When Sn₃InTe₄ (P4/mmm, No. 123) is calculated with r2SCAN+rVV10, from the Fermi surface, the mean free-carrier plasma frequency ωpl is 2.58 eV.